amorphous In-Ga oxide (In:Ga = 1:5), In atom (bonded to 4 O; to 5 O without the defect; 3.70 Å from the defect) at an O vacancy with two H 4.0 and 5.8 Å away (charge +2; as one H on metal and a hydroxyl; the missing O was bonded to 3 Ga; the metals nearest to the vacant site are Ga at 2.1 Å, Ga at 2.2 Å, Ga at 2.6 Å, Ga at 2.8 Å and Ga at 3.0 Å); LAK on r²SCAN geometries (remark: such values missed their lab check, which had only other elements; a learned potential made the glass; includes a lasting rearrangement of the glass); ¹¹⁵In quadrupole coupling C_Q (eQV_zz/h) 189 MHz
β-Si3N4 (0001) surface with NH2 and NH coverages of 6.0 and 6.0 nm⁻², loaded with 2.7 nm⁻² HCl, one impact of a neutral 25 eV Ar atom, perpendicular incidence, aimed 0.1 Å off the highest Si atom, path 1.66 Å from H (4.3 Å above the top) and 1.73 Å from N (3.3 Å above the top), substrate at 0 K, depths from the host's highest atom, positive downward, negative above; r²SCAN molecular dynamics (remark: the total energy wasn't well conserved; one trajectory, not a mean); instantaneous projectile kinetic energy (t = 1.2 fs) 25.01 eV; instantaneous projectile kinetic energy (t = 7.1 fs) 25.00 eV; instantaneous projectile kinetic energy (t = 13 fs) 24.75 eV; instantaneous projectile kinetic energy (t = 18.9 fs) 23.76 eV; instantaneous projectile kinetic energy (t = 25 fs) 21.98 eV; instantaneous projectile kinetic energy (t = 31.2 fs) 20.64 eV
polar orthorhombic Hf0.5Zr0.5O2 (space group Pca2_1) with 6.25% of the cations replaced by Al and 3.12% by W, zero external stress, one special quasi-random Zr15Hf14Al2WO64 cell, domain-wall-free switching with interchange of the spacer and polar layers; r²SCAN+rVV10; average displacement of the anions with respect to the cations 0.473 Å; path-averaged dynamical charge of the anion -1.94 e
intermediate of the Zr(OH)3-OZr(OH)3 + F⁻ reaction (Zr–O cleavage, aqueous, ZrO2 cluster model), 3 further explicit waters, etchant at 1 mol/L, a path on which the metal first binds the new group; at this point: with the bond whole and a new group other than water on the metal; ωB97M-V/SMD//B3LYP-D4; Zr-F WBO (newly formed bond) 0.59
otherwise H-saturated Si(001)(2×1) containing rebonded SB steps, reaction SnH4(g) → SnH3* + H* (dissociative adsorption) at the two atoms of the upper terrace's last dimer (bare Si and bare Si), cell cross-section 4.73 nm² parallel to the surface; HSE06-D3(BJ)//r²SCAN+rVV10 (remark: not checked against measurements); binding energy before reaction (negative if bound) -0.50 eV; E(product) − E(separated reactants) -2.67 eV
bromine-doped CdTe (F-43m) with a dopant concentration of 2.3×10²⁰ atoms/cm³ (1.56% of the tellurium replaced), periodically repeated neutral impurity, at the pure host's r2SCAN+rVV10 lattice constants, SOC not included; r2SCAN meta-GGA (remark: not checked against measurements); EF − EC (rigid-band approximation, undoped host at the same electron concentration) 0.777 eV; rigid-band density of states at the Fermi level of the undoped host at the same electron concentration 7.1e+20 per eV per cm³
TiAl3 (I4/mmm), potassium diffusion by exchange with a vacancy, substitutional on the Al site, paired with an Al vacancy, chemical potentials limited by the elemental phases or spontaneous vacancy formation, competing compounds neglected; PBEsol on r²SCAN geometries (remark: the same calculation in r2SCAN missed its lab check; diffusion in real samples may be far faster); activation energy of diffusion with equilibrium vacancies, Ti-rich 2.80 eV; activation energy of diffusion with equilibrium vacancies, Al-rich 3.34 eV
luzonite Ga0.75Al0.25As, rhodium-for-aluminum substitution, atomically ordered alloy; r²SCAN with HSE06 band edges (remark: a lower state may be missing; a charge may not be stable; unreliable, as a larger cell changes the relaxation energy greatly); reorganization energy for electron capture by the q = +1 defect 0.21 eV; mean phonon energy Eph for capture of an electron by the +1 charge state 19 meV
(010) slab in vacuum with 10 cation layers cleaved from bulk θ-Al2O3 (space group C2/m), indexed with a = 11.8 Å, b = 2.9 Å, c = 5.6 Å, coverage of 6 H2O per 64 Å² on each surface; r²SCAN+rVV10 (remark: the same calculation in HSE06 missed its lab check; sensitive to the arrangement of H; the k-mesh can miss a band edge); mean bulk-based ionization potential (IP) of the top and bottom surfaces 5.78 eV
(001)-oriented monoclinic ZrO2 after surface hydroxylation (7.5 × 10¹⁴ OH/cm² in bridging sites), surface O atom (bonded to H and 2 Zr, and to Al of the adsorbate; level with the adsorbate-free surface's top heavy atom) beside the adsorbed product of the step O-H* + AlMe2(OiPr) → O-AlMe(OiPr)* + CH4, surface coverage 0.93 nm⁻²; PBEsol ΔSCF on r²SCAN+rVV10 geometries (remark: its lab check passed, but had no case like this; the product may have lower forms); BE(O 1s) relative to E_vac of the surface prior to adsorption (single-line experimental calibration) 536.90 eV; EB(O 1s) − EB(substrate O 1s) 1.77 eV
non-crystalline In–Ga–Zn oxide with [In]:[Ga]:[Zn] = 3:2:1, O atom (neighbours In at 2.02 Å (which has 4 O), In at 2.07 Å (5 O), In at 2.19 Å (5 O); 2.58 Å from the defect) at an O vacancy (charge +2; the missing O was bonded to 4 In; nearest metals In at 2.3 Å, In at 2.5 Å, In at 2.6 Å, In at 2.9 Å and In at 3.2 Å); LAK with a full core hole on r²SCAN geometries (remark: such values missed their lab check; a learned potential made the glass); O K-edge absorption onset shift relative to the same atom without the defect -0.82 eV; defect-induced shift of the same atom's O K-edge absorption centroid -0.09 eV
the aqueous cleavage of the Si-N bond of Si(NH2)2(OH)-NH2 (a cluster model of silicon nitride) by F⁻ with NH4⁺, 3 further explicit waters, etchant at 1 mol/L, its parts already together, associative path; PBE0-D3(BJ)/SMD//B3LYP-D4 (remark: this method missed its lab check; the change with temperature is unreliable; ωB97M-V's Si-N barriers are far below those from measured etch rates); log10 of the Eyring rate constant per bond (s⁻¹) at 80 °C and 1 M preassociated etchant 6.2
low quartz (SiO2), technetium-for-silicon substitution, spin-polarized, total moment 1 μB at charge state +2 and 2 μB at charge state +1; HSE06 hybrid DFT (remark: such values missed their lab check); lattice relaxation energy in charge state +2, starting from the relaxed structure of charge state +1 1.10 eV; Huang–Rhys factor for lattice relaxation after the charge-state change +1 → +2, evaluated in charge state +2 24; effective phonon energy ħΩ in charge state +2, along the +2/+1 configuration coordinate 37 meV; lattice relaxation energy in charge state +1, starting from the relaxed structure of charge state +2 1.22 eV; Huang–Rhys factor for lattice relaxation after the charge-state change +2 → +1, evaluated in charge state +1 24; effective phonon energy ħΩ in charge state +1, along the +2/+1 configuration coordinate 41 meV
zinc-blende ZnSe (F-43m), Al on Zn's site next to N on Se's site, charge 0, atom: Al with 1 N at 1.85 Å and 3 Se at 2.48 Å, part of the defect; HSE06 ΔSCF on r²SCAN geometries (remark: such values missed their lab check, which had only other elements); Al 2p BE shift referenced to the aluminum-on-zinc defect with charge +1 -0.63 eV
non-crystalline In–Ga–Zn oxide with [In]:[Ga]:[Zn] = 1:4:1, Ga atom (bonded to 4 O; 2.84 Å from the defect) at an O vacancy (charge +2; the missing O was bonded to 2 Ga and 2 Zn; nearest metals Ga at 2.0 Å, Zn at 2.4 Å, Ga at 2.8 Å, Zn at 2.9 Å and Zn at 3.3 Å); LAK on r²SCAN geometries (remark: such values missed their lab check; a learned potential made the glass); nuclear quadrupole coupling constant C_Q of ⁷¹Ga 27.7 MHz
unsupported 8-cation-layer (101) slab cleaved from ferroelectric o-Hf0.5Zr0.5O2 (Pca21), polar axis along c, alternating Hf and Zr planes, 3 NH3 adsorbed per 37 Å² surface cell on each side; r²SCAN+rVV10 (remark: not checked against measurements; it may have no barrier to the lower form; only metastable); avg. bond length (cation layer no. 1 from the +P surface) 2.118 Å; avg. bond length (cation layer no. 2 from the +P surface) 2.126 Å; avg. bond length (cation layer no. 3 from the +P surface) 2.132 Å; avg. bond length (cation layer no. 4 from the +P surface) 2.127 Å; avg. bond length (cation layer no. 5 from the +P surface) 2.126 Å; avg. bond length (cation layer no. 6 from the +P surface) 2.132 Å